DFT results

- cubic titanium carbide (TiC) [Fm3̄m, #225], interstitial Pd: optB86b-vdW on r2SCAN geometries (remark: not checked against measurements; it pushes an atom of C off its site) dissolution energy of Pd, referenced to bulk Pd 6.51 eV
- cubic niobium (Nb) [Im3̄m, #229], Bi substitutional: DFT (r2SCAN) (remark: not checked against measurements) dissolution energy of Bi, referenced to bulk Bi -0.19 eV
- trigonal divanadium nitride (V₂N) [P3̄1m, #162], B bound to the N vacancy, ground-state N site, CN of B = 6 V, including the cost of creating the vacancy, B from α-rh. B, removed N to its elemental standard state: DFT (r2SCAN) (remark: not checked against measurements) dissolution energy neglecting zero-point vibrations 2.17 eV
- single interstitial Y atom in a-AlN, in charge state +3, EF = (E_VBM + E_CBM)/2, averaged over the most favourable site per cell: r2SCAN+rVV10 on r2SCAN geometries (remark: not checked against measurements; a learned potential made the glass) dissolution energy relative to bulk Y 0.04 eV, E_sol (ref. free Y atom) -4.29 eV
- iron interstitial in methylated silica glass (SiCOH) with two methyls per three silicon atoms, in charge state -1, EF = (E_VBM + E_CBM)/2, averaged over the most favourable site per cell: PBEsol on r2SCAN geometries (remark: not checked against measurements; the glass is a bond-switching model) dissolution energy relative to bulk Fe 6.04 eV, E_sol (ref. free Fe atom) 0.38 eV
- hexagonal titanium (Ti) [P6₃/mmc, #194], interstitial P, energetically preferred site, P with 6 neighboring Ti, referenced to P2 gas: DFT (r2SCAN) (remark: not checked against measurements) dissolution energy neglecting zero-point vibrations -2.12 eV, solution energy E_sol including zero-point energy -2.07 eV
- cubic purple plague (AuAl₂) [Fm3̄m, #225], Cd dopant on an Au site, chemical potentials bounded by the elemental phases or spontaneous vacancy formation, competing compounds not considered: DFT (r2SCAN) (remark: not checked against measurements) dissolution energy of Cd from bulk Cd (Au-rich) 2.21 eV, dissolution energy of Cd from bulk Cd (Al-rich) 0.76 eV
- cubic silver (Ag) [Fm3̄m, #225], Fe substitutional: DFT (r2SCAN) (remark: not checked against measurements) dissolution energy of Fe, referenced to bulk Fe 1.22 eV
- cubic TiRu [Pm3̄m, #221], Be dopant on a Ti site, chemical potentials bounded by the elemental phases or spontaneous vacancy formation, competing compounds not considered: DFT (r2SCAN) (remark: not checked against measurements; may not be converged with the cell's size) dissolution energy of Be from bulk Be (Ru-rich) -0.64 eV, dissolution energy of Be from bulk Be (Ti-rich) 1.06 eV
- single interstitial W atom in a-Si₂N₂O, in charge state +1, EF = (E_VBM + E_CBM)/2, averaged over the most favourable site per cell: r2SCAN+rVV10 on r2SCAN geometries (remark: not checked against measurements; a learned potential made the glass; the guest binds to a flaw of the glass in some cells) dissolution energy relative to bulk W 3.77 eV, E_sol (ref. free W atom) -4.58 eV
- TaSi2 [P6222], interstitial Os: optB86b-vdW on r2SCAN geometries (remark: not checked against measurements) dissolution energy of Os, referenced to bulk Os 3.31 eV
- amorphous SiOₓ (x = 1.75) containing one interstitial Ga atom, for q = 0, averaged over cells with only the lowest-energy site of each counted: DFT (r2SCAN) (remark: not checked against measurements; the glass is a bond-switching model) dissolution energy relative to bulk Ga 2.22 eV, E_sol (ref. free Ga atom) -0.62 eV
- hexagonal AlTi₂C [P6₃/mmc, #194], Ge dopant on an Al site: RPBE on r2SCAN geometries (remark: not checked against measurements) dissolution energy of Ge with elemental bulk Ge and Al as reference states -0.47 eV
- hexagonal tungsten carbide (WC) [P6̄m2, #187], Os dopant on a W site: RPBE on r2SCAN geometries (remark: not checked against measurements) dissolution energy of Os with elemental bulk Os and W as reference states 1.03 eV
- hexagonal osmium (Os) [P6₃/mmc, #194], In substitutional: DFT (r2SCAN) (remark: not checked against measurements) dissolution energy of In, referenced to bulk In 2.06 eV
- hexagonal molybdenum phosphide (MoP) [P6̄m2, #187], interstitial Au: RPBE on r2SCAN geometries (remark: not checked against measurements; it pushes an atom of P off its site) dissolution energy of Au, referenced to bulk Au 6.89 eV
- RhAl [Pm-3m], Ti on Al's site, rich limits set by the pure elements or spontaneous vacancies, ignoring other compounds: DFT (r2SCAN) (remark: not checked against measurements) dissolution energy of Ti from bulk Ti (Rh-rich) -1.65 eV, dissolution energy of Ti from bulk Ti (Al-rich) 0.13 eV
- cubic AlIr [Pm3̄m, #221], Ru dopant on an Al site: optB86b-vdW on r2SCAN geometries (remark: not checked against measurements) dissolution energy of Ru with elemental bulk Ru and Al as reference states 3.61 eV
- extra iron atom in fluorosilicate glass (SiOF) with F content of 7%, in charge state +1, EF = (E_VBM + E_CBM)/2, averaged over the most favourable site per cell: DFT (r2SCAN) (remark: not checked against measurements; the glass is a bond-switching model) dissolution energy relative to bulk Fe 2.95 eV, E_sol (ref. free Fe atom) -1.68 eV
- ZrO₂ in non-crystalline form, one triplet O2 molecule, deepest energy well in a single cell, centered 1.92 Å from the closest atom of the undisturbed matrix, with a closest contact of 2.37 Å between O and Zr: rev-vdW-DF2 on r2SCAN+rVV10 geometries (remark: not checked against measurements; a learned potential made the glass; the search can miss sites where the gas takes an electron or reacts) solution energy (relative to the free gas, negative if bound) 0.88 eV
- single interstitial Co atom in a-La₂Hf₂O₇, in charge state +3, EF = (E_VBM + E_CBM)/2, averaged over the most favourable site per cell: HSE06 on r2SCAN geometries (remark: not checked against measurements; a learned potential made the glass; the glass settled further in some cells) E_sol (ref. free Co atom) -2.54 eV
- Ni2Si [Pnma], interstitial Ti: optB86b-vdW on r2SCAN geometries (remark: not checked against measurements; it pushes an atom of Ni off its site) dissolution energy of Ti, referenced to bulk Ti 2.67 eV
- tetragonal molybdenum disilicide (MoSi₂) [I4/mmm, #139], Os dopant on a Mo site: optB86b-vdW on r2SCAN geometries (remark: not checked against measurements; may not be converged with the cell's size) dissolution energy of Os with elemental bulk Os and Mo as reference states 0.87 eV
- tetragonal TaTiN₂ [I4₁/amd, #141], Pd dopant on a Ta site, ordered alloy: RPBE on r2SCAN geometries (remark: not checked against measurements) dissolution energy of Pd with elemental bulk Pd and Ta as reference states 3.20 eV